Computed values

DFT (r2SCAN) run on BaPtAl6 (P4/mmm) finished: E_f = -0.5 eV/atom